First-principles data

Task: estimate the SCAN+rVV10 result for Ti3Ni2Cu [P-3m1, #164].
Answer: N(E) within ~0.2 eV of E_F 1.125 states/eV per atom

Task: estimate the r²SCAN result for Ti3Mo5 [P4/mmm, #123] (-1.2% (110) biaxial strain).
Answer: N(E) within ~0.2 eV of E_F 1.034 states/eV per atom, E_strain 3.268 meV atom⁻¹ and mean in-plane stress (negative in compression) -2.847 GPa

Q: What does HSE give for alpha-yttrium dicarbide (uniaxial [110] strain of +2%)?
A: The N(E) within ~0.2 eV of E_F is 0.219 states/eV per atom, the avg. Fermi velocity v_F is 10.49 10⁵ m/s, the E_strain is 3.453 meV atom⁻¹ and the σ_uniaxial (tensile > 0) is 3.830 GPa.

Q: What does r²SCAN give for Ni5TlAs [P4/mmm, #123] (at the lattice parameters of Ni5AlAs)?
A: The N(E) within ~0.2 eV of E_F is 0.195 states/eV per atom.

Task: estimate the GGA-PBEsol result for Li7Cu [Cmmm, #65] (+3% shear deformation between [010] and [100]).
Answer: N(E) within ~0.2 eV of E_F 0.386 states/eV per atom, E_strain 0.580 meV atom⁻¹ and τ_shear 0.382 GPa

Task: estimate the optB86b-vdW result for CrPt5 [P4/mmm, #123].
Answer: N(E) within ~0.2 eV of E_F 1.247 states/eV per atom, spin polarization P close to the Fermi level 4.39 % and maximum local spin moment 0.428 μ_B

Task: estimate the GGA-PBEsol result for Ga3AlNSb3 [Pmm2].
Answer: N(E) within ~0.2 eV of E_F 0.144 states/eV per atom

Q: What does WC give for TaCo3 [P6_3/mmc, #194]?
A: The N(E) within ~0.2 eV of E_F is 0.931 states/eV per atom.

Task: estimate the GGA-PBEsol result for V3SnC [Cmcm, #63].
Answer: N(E) within ~0.2 eV of E_F 0.844 states/eV per atom

Q: What does r²SCAN give for CdAl2B6 [P6/mmm, #191]?
A: The N(E) within ~0.2 eV of E_F is 0.092 states/eV per atom.

Task: estimate the HSE result for Pb2Hg3SeTe4 [Immm, #71].
Answer: N(E) within ~0.2 eV of E_F 0.289 states/eV per atom

Q: What does GGA-PBEsol give for Ca6Cd2N [Fm-3m, #225] (-0.5% (111) biaxial strain)?
A: The N(E) within ~0.2 eV of E_F is 0.845 states/eV per atom, the E_strain is 0.320 meV atom⁻¹ and the mean in-plane stress (negative in compression) is -0.377 GPa.

Q: What does HSE give for IrCu2Al4 [Cmmm]?
A: The N(E) within ~0.2 eV of E_F is 0.195 states/eV per atom, the VRH Poisson's ratio is 0.240, the speed of sound (longitudinal, polycrystalline) is 6.129 km s⁻¹, the aggregate shear-wave velocity V_S is 3.587 km s⁻¹ and the θ_D^el is 486.2 K.

Q: What does HSE give for Ni3CuIn2 [P3m1, #156] (at the lattice parameters of Au3CuIn2) (remark: doubtful: a control may not isolate what it is meant to, or may not be quite as described)?
A: The N(E) within ~0.2 eV of E_F is 0.341 states/eV per atom, the spin polarization P close to the Fermi level is -1.73 % and the maximum local spin moment is 0.811 μ_B.

Q: What does SCAN give for GaSnBi [I4mm, #107] (+1% biaxial strain parallel to (100), zero out-of-plane strain)?
A: The N(E) within ~0.2 eV of E_F is 0.495 states/eV per atom and the avg. Fermi velocity v_F is 11.04 10⁵ m/s.

Q: What does OFR2 give for Sb2CuTe4 [P3m1, #156]?
A: The N(E) within ~0.2 eV of E_F is 0.471 states/eV per atom.

Task: estimate the HSE result for MoPt4 [R-3m, #166].
Answer: N(E) within ~0.2 eV of E_F 0.664 states/eV per atom

Q: What does MS-B86bl give for In2PbFeCl6 [R-3, #148] (uniaxial [11-20] strain of -1.6%)?
A: The N(E) within ~0.2 eV of E_F is 0.519 states/eV per atom, the spin polarization P close to the Fermi level is -100 % and the maximum local spin moment is 3.534 μ_B.

Task: estimate the GGA-PBEsol result for Cr3Si-type V3Pt.
Answer: N(E) within ~0.2 eV of E_F 1.371 states/eV per atom, polycrystalline shear modulus in the Voigt-Reuss-Hill approximation 107.0 GPa, E_Hill 279.4 GPa, elastic stiffness c11 432.4 GPa, elastic stiffness c12 144.1 GPa and elastic stiffness c44 87.43 GPa

Task: estimate the BLYP result for FePt2Zn [P4/mmm, #123] (+2.4% (001) biaxial strain).
Answer: N(E) within ~0.2 eV of E_F 0.457 states/eV per atom, avg. Fermi velocity v_F 5.402 10⁵ m/s, spin polarization P close to the Fermi level -51.15 % and maximum local spin moment 3.044 μ_B

Q: What does GGA-PBEsol give for RuZn [Pm-3m, #221] (remark: doubtful)?
A: The N(E) within ~0.2 eV of E_F is 1.228 states/eV per atom, the avg. Fermi velocity v_F is 3.981 10⁵ m/s and the maximum local spin moment is 0.707 μ_B.

Task: estimate the vdW-DF-C09 result for Zr5Te4 [I4/m, #87] (-1.6% (001) biaxial strain).
Answer: N(E) within ~0.2 eV of E_F 0.593 states/eV per atom

Task: estimate the r²SCAN+rVV10+SOC result for CaPdGa2Ge [I4mm, #107].
Answer: N(E) within ~0.2 eV of E_F 0.284 states/eV per atom

Q: What does r²SCAN give for NbAlF3 [Pm-3m, #221] (at the lattice parameters of NbInF3)?
A: The N(E) within ~0.2 eV of E_F is 1.354 states/eV per atom.

Q: What does GGA-PBEsol give for HfZn7 [Fm-3m]?
A: The N(E) within ~0.2 eV of E_F is 0.637 states/eV per atom, the polycrystalline shear modulus in the Voigt-Reuss-Hill approximation is 28.55 GPa, the E_Hill is 77.76 GPa, the elastic stiffness c11 is 111.8 GPa, the elastic stiffness c12 is 84.83 GPa and the elastic stiffness c44 is 46.92 GPa.

Task: estimate the BEEF-vdW result for Ti2WAl2 [C2/m] (at 10 GPa).
Answer: N(E) within ~0.2 eV of E_F 0.690 states/eV per atom

Task: estimate the r²SCAN+D3(BJ) result for TiV2Ga3 [Cmmm].
Answer: N(E) within ~0.2 eV of E_F 0.461 states/eV per atom

Q: What does HSE give for Hf2IrAl5 [C2/m] (on the lattice of Ti2IrAl5)?
A: The N(E) within ~0.2 eV of E_F is 0.306 states/eV per atom.

Q: What does r²SCAN give for CsCl-type indium monotelluride (at 3 GPa)?
A: The N(E) within ~0.2 eV of E_F is 0.563 states/eV per atom and the avg. Fermi velocity v_F is 7.687 10⁵ m/s.

Task: estimate the MS2 result for Nb2Mo5 [R-3m, #166].
Answer: N(E) within ~0.2 eV of E_F 0.492 states/eV per atom

Q: What does GGA-PBEsol give for YAuPb [P6_3/mmc, #194]?
A: The N(E) within ~0.2 eV of E_F is 0.709 states/eV per atom, the polycrystalline shear modulus in the Voigt-Reuss-Hill approximation is 28.81 GPa, the E_Hill is 77.05 GPa, the elastic stiffness c11 is 140.4 GPa, the elastic stiffness c12 is 84.87 GPa and the elastic stiffness c13 is 58.56 GPa.

Task: estimate the GGA-PBEsol result for K2TiN2 [P-3m1] (+1.2% biaxial strain in the (0001) plane).
Answer: N(E) within ~0.2 eV of E_F 0.458 states/eV per atom, E_strain 2.808 meV atom⁻¹ and mean in-plane stress (negative in compression) 2.086 GPa